First-principles data

Compound & Symmetry & System & Method & Remark & Result & expt. \\
\hline
RhMnBaAsP & C222_1, orthorhombic & - & PET-OMat-S (machine-learned potential) & - & polycrystalline shear wave velocity 2.342 km s⁻¹; θD^el 282.0 K & - \\
SnPt3Sc2(10-10) & P-3m1, trigonal & film 11.9 angstroms in thickness & r2SCAN+SOC & - & average DOS within approximately ±0.2 eV of the Fermi level 0.446 states/eV per atom & - \\
VW3S7Se & P3m1, trigonal & Se-site Br, sublattice concentration 1/4 & DFT (r2SCAN) & - & average DOS within approximately ±0.4 eV of the Fermi level 0.167 states/eV per atom; near-EF spin polarization -38.89 %; total spin moment per cell 3.219 μB; largest single-site spin moment (m_max) 0.787 μB & - \\
MoTi(010) & Pmmn, orthorhombic & film 4.7 angstroms in thickness & DFT (r2SCAN) & - & calculated band gap 0.00 eV & - \\
AsP3 & Pm, monoclinic & atomically thin sheet, 2L & DFT (r2SCAN) & doubtful & CBM depth below vacuum 4.10 eV & - \\
MgHgSe2 & Cm & - & DFT (r2SCAN) & - & calculated band gap 1.02 eV & - \\
AuTiZr2 & P4/mmm, tetragonal & neutral Zr on the Ti site, pure-element reservoirs, 32-atom supercell & hybrid DFT (HSE06) & doubtful: it includes the strain energy of another functional's geometry & ΔEf 0.05 eV & - \\
YZrAs & P4/nmm & - & DFT (PBEsol) & - & B0 100 GPa & - \\
Rh3Ir & Pmmm, orthorhombic & - & WC & - & average DOS within approximately ±0.2 eV of the Fermi level 1.217 states/eV per atom; ⟨vF⟩ 4.367 10⁵ m/s & - \\
ordered Ga0.5Al0.5Bi(110) & I-42d, tetragonal & film 6.7 angstroms in thickness & HSE12 & - & calculated minimum direct band gap 0.852 eV & - \\
Ti3LiO6 & R3, rhombohedral & neutral vacant Li site, 40-atom simulation cell & hybrid DFT (HSE06) & - & average DOS within approximately ±0.4 eV of the Fermi level 0.063 states/eV per atom; near-EF spin polarization 68.18 %; total spin moment per cell 3 μB; largest single-site spin moment (m_max) 0.411 μB & - \\
TiNbGaC & P63mc & - & v2-sregTM & - & average DOS within approximately ±0.4 eV of the Fermi level 0.335 states/eV per atom & - \\
NiInO3(001) & Pnma, orthorhombic & film 5.1 angstroms in thickness & PBEsol+DMFT & - & largest local d moment surviving at long times in the paramagnet 1.001 μB; maximum equal-time d-shell moment 1.376 μB & - \\
W7Nb & R-3m, rhombohedral & neutral vacant Nb site, in the niobium-rich limit, using a cell of 32 atoms & SG4 & doubtful: it includes the strain energy of another functional's geometry & ΔEf 4.38 eV & - \\
Co2Fe8Si(100) & C2/m, monoclinic & film 20.6 angstroms in thickness & DFT (r2SCAN) & - & average DOS within approximately ±0.2 eV of the Fermi level 0.560 states/eV per atom; near-EF spin polarization -44.20 %; largest single-site spin moment (m_max) 2.923 μB & - \\
theta-aluminum oxide & - & Al-site Re (4-fold site), sublattice concentration 1/12 & DFT (PBEsol) & doubtful & calculated largest eigenvalue gap in the neighborhood of the Fermi level 2.293 eV & undoped Al2O3 (θ, C2/m): band gap = 7.4 eV \\
ordered BiTa0.5Nb0.5O4 & P2, monoclinic & - & mBJ & - & threshold energy for strong absorption (10 per micrometer) 3.697 eV; reflectance R at λ = 589 nm 16.90 %; optical constant n at 589 nm 2.396; optical constant k at λ = 589 nm 0.000; optical constant n at 193 nm 2.436; optical constant k at λ = 193 nm 1.240 & - \\
AuRhSrBa3 & Pmm2, orthorhombic & - & DFT (PBEsol) & - & atomic volume 36.0 A^3/atom & - \\
strontium orthogermanate(010) & Fddd, orthorhombic & film 10.4 angstroms in thickness & DFT (r2SCAN) & - & surface energy 1.05 J m-2 & - \\
bismuth ferrite & R-3, rhombohedral & Bi-site Sb, sublattice concentration 1/8 & HLE17 & - & total spin moment per cell 0.000 μB; largest single-site spin moment (m_max) 1.182 μB & - \\
Au2Al & Cmc21 & (010) surface, 8.8 Å film & AM05 & - & vacuum work function 4.47 eV & - \\
Co2Ni2GeSi3 & Fmm2 & - & DFT (r2SCAN) & doubtful: it includes the strain energy of another functional's geometry & E_form -0.28 eV/atom & - \\
wolframite-type ScNbO4 & P2/c & Pb substituting for Sc, 1 in 4 & DFT (r2SCAN) & - & energy of substitution 8.03 eV & - \\
Ti3Sc & P6_3/mmc, hexagonal & Sc-site Lu, sublattice concentration 1/6 & DFT (r2SCAN) & - & a 6.096 angstrom; cell parameter along the c axis 4.723 angstrom; ⟨d⟩ from the doped site to its 12 NNs 3.042 angstrom; change in cell volume per atom 0.796 % & - \\
Sr5Au2Ag & Fmmm & In substituting for Au, 1 in 8 & MACE-MPA-0 (machine-learned potential) & - & energy of substitution 1.02 eV & - \\
CsP2H3O6 & P-1, triclinic & neutral vacant O site (site 3 of 6), 24-atom simulation cell & hybrid DFT (HSE06) & - & calculated largest eigenvalue gap in the neighborhood of the Fermi level 5.395 eV; calculated HOMO-LUMO gap 5.395 eV & - \\
Al4In2P5As & P3m1, trigonal & - & hybrid DFT (HSE06) & - & E_form -0.55 eV/atom & - \\
PdAu3Sn6 & P3m1 & - & hybrid DFT (HSE06) & doubtful: it includes the strain energy of another functional's geometry & E_form -0.20 eV/atom & - \\
MgIrPtZn & F-43m & Ag substituting for Pt, 1 in 8 & hybrid DFT (HSE06) & - & energy of substitution 1.38 eV & - \\
InHg2AgSe4 & Ama2, orthorhombic & - & DFT (r2SCAN) & - & a 8.644 angstrom; cell length b 8.668 angstrom; cell parameter along the c axis 12.33 angstrom; ρ_calc 6.758 g/cm3; average nearest-neighbor distance 2.618 angstrom; In–neighbour distance averaged over the 4 closest atoms 2.618 angstrom & - \\
InSc2Y3N6 & P-3m1, trigonal & neutral Sc on the Y site (site 1 of 2), 36-atom simulation cell & DD-RSH-CAM & - & calculated largest eigenvalue gap in the neighborhood of the Fermi level 1.516 eV; calculated HOMO-LUMO gap 1.516 eV & - \\
GaHg2CsSe4 & - & slab model of the (001) surface, film thickness ~9 Å, plane indexed on the ordered lattice, Cd replacing the outermost Hg atoms & hybrid DFT (HSE06) & - & calculated minimum direct band gap 2.643 eV & - \\